Calculated properties

Task: estimate the PBEsol on HSE06 geometries result for C at an interstitial site (C_i) in monoclinic HfO2 (P21/c) (charge -1, spin 1/2, about C1 symmetry, nucleus: Hf with 7 O at 2.05 to 2.24 Å, 4.79 Å from the atom with the most spin) (remark: this charge is never the stable one).
Answer: net spin on the atom (in its Voronoi cell) 0.005 electrons

Q: What does HSE06 give for C at an interstitial site (C_i) in c-Si (charge +1, spin 1/2, about C2v symmetry, nucleus: Si with 4 Si at 2.35 to 2.36 Å, 7.02 Å from the atom with the most spin, mean of 4 alike)?
A: The net spin on the atom (in its Voronoi cell) is 0.005 electrons and the net p spin on the atom (in its PAW sphere) is 0.002 electrons.

Task: estimate the r2SCAN on HSE06 geometries result for Ni on Si's site in 4H-SiC (P63mc) (4H polytype, charge 0, spin 1, on the hexagonal site of Si, about Cs symmetry, nucleus: C with 3 Si at 1.86 Å and 1 Ni at 1.97 Å, 1.97 Å from the atom with the most spin).
Answer: net spin on the atom (in its Voronoi cell) 0.234 electrons

Q: What does HSE06 give for the Ti-H pair (Ti_Si–H_i) in β-N4Si3 (charge 0, spin 1/2, about Cs symmetry, nucleus: Si with 4 N at 1.73 to 1.74 Å, 4.64 Å from the atom with the most spin)?
A: The net spin on the atom (in its Voronoi cell) is 0.001 electrons and the net p spin on the atom (in its PAW sphere) is 0.001 electrons.